Calculated properties

r2SCAN+rVV10 predicts that tetragonal LaIrI (No. 129) has a ΔHf of -1.05 eV per atom.
r2SCANh gives beta-TeO3 a ΔHf of -0.92 eV per atom. Experiment gives it a formation enthalpy of -348 kJ/mol (298 K).
r2SCAN+rVV10 gives orthorhombic ThP2 (No. 62) a ΔHf of -1.25 eV per atom.
r²SCAN gives cubic TiFe3Co4 (No. 229) a ΔHf of -0.24 eV per atom.
r²SCAN gives Ni3IrGe3Sb (Pm) a ΔHf of -0.25 eV per atom.
r2SCAN+rVV10 predicts that cubic Cs2ZnOs(CN)6 (No. 225) has a ΔHf of -0.27 eV per atom.
r2SCAN+rVV10 predicts that trigonal ThSbSe2 (No. 164) has a ΔHf of -1.39 eV per atom.
r2SCAN+rVV10 predicts that Ba2Rh4CdGa (P-3m1) has a ΔHf of -0.30 eV per atom.